Calculated properties

Formula, Space group, System, Method, Remark, Result
4H-SiC, -, "vanadium dopant on a C site, 4H polytype, quasi-cubic (k) C site, neutral, 3 unpaired electrons, V relaxed off the site, like an interstitial beside a vacancy, averaged over directions", PBEsol (partly with r2SCAN force constants) + T-matrix and Boltzmann transport, "the same calculation in r2SCAN missed its lab check; leaves out scattering by the defect's spin or reorientation; rough, as it's largely extrapolated to long waves; from a small supercell, whose images affect the defect strongly", "lattice thermal conductivity κL (300 K, 1e21 defects/cm³) 62.5 W/m-K"
diamond (C), -, "point defect W_C, neutral, 2 unpaired electrons", HSE06 (partly with r2SCAN force constants) + T-matrix and Boltzmann transport, "the same calculation in r2SCAN missed its lab check; leaves out scattering by the defect's spin or reorientation; from a small supercell, whose images affect the defect strongly", "lattice thermal conductivity at 300 K for a defect concentration of 1 × 10¹⁷ cm⁻³ 2590 W/m-K; lattice thermal conductivity at 300 K for a defect concentration of 1 × 10¹⁸ cm⁻³ 2380 W/m-K; lattice thermal conductivity (LTC) with 1 × 10^19 defects/cm^3 at T = 300 K 1510 W/m-K; κph (T = 300 K, N_def = 1 × 10²⁰ cm⁻³) 431 W/m-K"
GaSb (gallium antimonide), -, "point defect Si_Ga, charge +1, no free-carrier scattering", HSE06 (partly with r2SCAN force constants) + T-matrix and Boltzmann transport, the same calculation in r2SCAN missed its lab check on dopants that give free carriers; the defect's scattering is probably a little low, "lattice thermal conductivity at 300 K for a defect concentration of 1 × 10¹⁷ cm⁻³ 40.8 W/m-K; lattice thermal conductivity at 300 K for a defect concentration of 1 × 10¹⁸ cm⁻³ 40.7 W/m-K; lattice thermal conductivity (LTC) with 1 × 10^19 defects/cm^3 at T = 300 K 40.0 W/m-K; κph (T = 300 K, N_def = 1 × 10²⁰ cm⁻³) 34.8 W/m-K; lattice thermal conductivity κL (300 K, 1e21 defects/cm³) 20.7 W/m-K"
zinc-blende InP, F-43m, "Mg on In's site, charge -1, no free-carrier scattering, 1e20 defects/cm³", HSE06 (partly with r2SCAN force constants) + T-matrix and Boltzmann transport, the same calculation in r2SCAN missed its lab check on dopants that give free carriers; the change in the bonds probably reaches beyond the atoms calculated, "κL (300 K, defect mass perturbation only) 38.7 W/m-K"
c-BN, -, "point defect C_B, charge +1, no free-carrier scattering, 1e20 defects/cm³", HSE06 (partly with r2SCAN force constants) + T-matrix and Boltzmann transport, the same calculation in r2SCAN missed its lab check on dopants that give free carriers, "κL (300 K, defect mass perturbation only) 902 W/m-K"
α-Al2O3, R-3c, "Sn on Al's site, charge -1, no free-carrier scattering, 1e20 defects/cm³, averaged over directions", PBEsol (partly with r2SCAN force constants) + T-matrix and Boltzmann transport, the same calculation in r2SCAN missed its lab check on dopants that give free carriers; may not be converged in the phonon mesh, "κL (300 K, defect mass perturbation only) 28.1 W/m-K"
MgO (magnesium oxide), -, "point defect Ge_Mg, charge +2, no free-carrier scattering", PBEsol (partly with r2SCAN force constants) + T-matrix and Boltzmann transport, the same calculation in r2SCAN missed its lab check on dopants that give free carriers; the defect's scattering is probably a little low, "lattice thermal conductivity at 300 K for a defect concentration of 1 × 10¹⁷ cm⁻³ 54.2 W/m-K; lattice thermal conductivity at 300 K for a defect concentration of 1 × 10¹⁸ cm⁻³ 54.0 W/m-K; lattice thermal conductivity (LTC) with 1 × 10^19 defects/cm^3 at T = 300 K 52.4 W/m-K; κph (T = 300 K, N_def = 1 × 10²⁰ cm⁻³) 42.1 W/m-K; lattice thermal conductivity κL (300 K, 1e21 defects/cm³) 21.5 W/m-K"
ZnInGaO4 (zinc indium gallium oxide), R3m, "point defect Na_In, ordered model, charge -2, no free-carrier scattering, averaged over directions", r2SCAN + T-matrix and Boltzmann transport, "this method missed its lab check on dopants that give free carriers; the defect's scattering is probably a little low; the change in the bonds probably reaches beyond the atoms calculated; the real, disordered material conducts heat much less well", "lattice thermal conductivity at 300 K for a defect concentration of 1 × 10¹⁷ cm⁻³ 24.8 W/m-K; lattice thermal conductivity at 300 K for a defect concentration of 1 × 10¹⁸ cm⁻³ 24.7 W/m-K; lattice thermal conductivity (LTC) with 1 × 10^19 defects/cm^3 at T = 300 K 24.3 W/m-K; κph (T = 300 K, N_def = 1 × 10²⁰ cm⁻³) 21.1 W/m-K; lattice thermal conductivity κL (300 K, 1e21 defects/cm³) 12.1 W/m-K"
AlN (aluminum nitride), -, "point defect Mn_Al, charge -1, 5 unpaired electrons, no free-carrier scattering, 1e20 defects/cm³, averaged over directions", r2SCAN + T-matrix and Boltzmann transport, this method missed its lab check on dopants that give free carriers; leaves out scattering by the defect's spin or reorientation, "κL (300 K, defect mass perturbation only) 232 W/m-K"
Si, -, "point defect Ge_Si, neutral, 1e20 defects/cm³", HSE06 (partly with r2SCAN force constants) + T-matrix and Boltzmann transport, the same calculation in r2SCAN missed its lab check, κ_lat at 300 K with boundary scattering (L = 20 nm) 14.7 W/m-K; κ_lat at 300 K with boundary scattering (L = 100 nm) 30.8 W/m-K; κ_lat at 300 K with boundary scattering (L = 1000 nm) 53.3 W/m-K
beta-Si3N4, P63/m, "Al on Si's site, charge -1, no free-carrier scattering, 1e20 defects/cm³, averaged over directions", HSE06 (partly with r2SCAN force constants) + T-matrix and Boltzmann transport, the same calculation in r2SCAN missed its lab check on dopants that give free carriers; the defect's scattering is probably a little low; this method makes the pure crystal's conductivity far too high, κ_lat at 300 K with boundary scattering (L = 20 nm) 22.4 W/m-K; κ_lat at 300 K with boundary scattering (L = 100 nm) 53.5 W/m-K; κ_lat at 300 K with boundary scattering (L = 1000 nm) 110 W/m-K
AlAs (aluminum arsenide), -, "point defect C_Al, neutral, 1 unpaired electron", PBEsol (partly with r2SCAN force constants) + T-matrix and Boltzmann transport, "the same calculation in r2SCAN missed its lab check; leaves out scattering by the defect's spin or reorientation; the change in the bonds probably reaches beyond the atoms calculated; from a small supercell, whose images affect the defect strongly", "lattice thermal conductivity at 300 K for a defect concentration of 1 × 10¹⁷ cm⁻³ 70.5 W/m-K; lattice thermal conductivity at 300 K for a defect concentration of 1 × 10¹⁸ cm⁻³ 70.0 W/m-K; lattice thermal conductivity (LTC) with 1 × 10^19 defects/cm^3 at T = 300 K 65.9 W/m-K; κph (T = 300 K, N_def = 1 × 10²⁰ cm⁻³) 45.7 W/m-K; lattice thermal conductivity κL (300 K, 1e21 defects/cm³) 19.6 W/m-K"
β-Ga2O3, C2/m, "point defect N_O, threefold (two tetrahedral Ga neighbors) O site, neutral, 1 unpaired electron, 1e20 defects/cm³, axes b < c < a", HSE06 (partly with r2SCAN force constants) + T-matrix and Boltzmann transport, the same calculation in r2SCAN missed its lab check; leaves out scattering by the defect's spin or reorientation, lattice thermal conductivity along the a axis at 300 K 12.1 W/m-K; phonon thermal conductivity in the b direction at 300 K 19.6 W/m-K; lattice contribution to the thermal conductivity normal to both the a and b axes at 300 K 16.2 W/m-K
GaN (gallium nitride), -, "point defect In_Ga, neutral, 1e20 defects/cm³, averaged over directions", PBEsol (partly with r2SCAN force constants) + T-matrix and Boltzmann transport, the same calculation in r2SCAN missed its lab check, κ_lat at 300 K with boundary scattering (L = 20 nm) 17.6 W/m-K; κ_lat at 300 K with boundary scattering (L = 100 nm) 41.6 W/m-K; κ_lat at 300 K with boundary scattering (L = 1000 nm) 82.8 W/m-K
diamond-cubic Ge, Fd-3m, "Zr on Ge's site, neutral, Zr relaxed off the site", r2SCAN + T-matrix and Boltzmann transport, this method missed its lab check, "lattice thermal conductivity at 300 K for a defect concentration of 1 × 10¹⁷ cm⁻³ 60.2 W/m-K; lattice thermal conductivity at 300 K for a defect concentration of 1 × 10¹⁸ cm⁻³ 58.9 W/m-K; lattice thermal conductivity (LTC) with 1 × 10^19 defects/cm^3 at T = 300 K 50.4 W/m-K; κph (T = 300 K, N_def = 1 × 10²⁰ cm⁻³) 28.6 W/m-K; lattice thermal conductivity κL (300 K, 1e21 defects/cm³) 10.1 W/m-K"
bixbyite In2O3, Ia-3, "point defect Fe_i, charge +3, 5 unpaired electrons, no free-carrier scattering", r2SCAN + T-matrix and Boltzmann transport, this method missed its lab check on dopants that give free carriers; the defect's scattering is probably a little low; leaves out scattering by the defect's spin or reorientation, "lattice thermal conductivity at 300 K for a defect concentration of 1 × 10¹⁷ cm⁻³ 13.4 W/m-K; lattice thermal conductivity at 300 K for a defect concentration of 1 × 10¹⁸ cm⁻³ 13.1 W/m-K; lattice thermal conductivity (LTC) with 1 × 10^19 defects/cm^3 at T = 300 K 11.3 W/m-K; κph (T = 300 K, N_def = 1 × 10²⁰ cm⁻³) 6.67 W/m-K"